Calculated properties

Crystal	Space group	Theory	Remark	Result
Li2CdCrCl6	P1, No. 1	r2SCAN+U	-	electron density of states mass 9.9 m_e; effective density of conduction states at 300 K 7.8e+20 per cm³; distance to the next conduction band of its spin 1.20 eV; hole mass 16 m_e; hole density of states mass 12 m_e; effective density of valence states at 300 K 1e+21 per cm³
Ag2OF3	P-1, No. 2	r2SCAN+rVV10	-	gap slope with pressure -44.7 meV/GPa; computed gap slope with log volume 1.92 eV; computed least direct gap slope with log volume 1.69 eV; log moment slope with log volume 0.37; hydrostatic bulk modulus 43.0 GPa
Pd8Al2Sn	C2/m, No. 12	r²SCAN	-	volume 15.2 Å³ per atom
LaRhBN	P4/nmm	r²SCAN	-	formation energy -1.25 eV per atom
Ba4Rh2In3	C2/m, No. 12	r²SCAN	-	elastic constant (C46) -10.7 GPa
Mg2ZrS4	P4122	r²SCAN	-	hole mass (in the ab plane) 1.5 m_e; hole mass (along c) 1.5 m_e
Cs2CeNdS4	P-3m1	r2SCAN+rVV10	-	volume 31.1 Å³ per atom
Fe4Rh2Pd3	P-3m1, No. 164	r²SCAN	metallic, and in good metals electrons carry most of the heat	bulk over shear modulus 5.24; longitudinal sound speed 4.89 km/s; transverse sound speed 1.91 km/s; mean sound speed 2.16 km/s; Debye temperature 268 K; minimum lattice thermal conductivity 0.84 W/(m K)
Er2(CO3)3	I213, No. 199	r²SCAN	-	formation energy -2.45 eV per atom
LaMnRuSi2	I-4m2, No. 119	r²SCAN	-	unscreened plasma energy of free electrons 3.39 eV; least unscreened plasma energy over polarisations 3.13 eV; lowest plasmon 15.67 eV; sunlight absorbed by an opaque piece 49 %; daylight through a 10 nm film 27 %; width of hyperbolic range 0.00 eV
Rb3Ca2Br2Cl5	I4/mmm, No. 139	r2SCAN+rVV10	-	formation energy -2.47 eV per atom
ZrRhIrAl	F-43m	r²SCAN	-	mean Bader basin volume (Zr) 11.7 Å³; mean Bader basin volume (Rh) 19.7 Å³; mean Bader basin volume (Ir) 24.6 Å³; mean Bader basin volume (Al) 6.9 Å³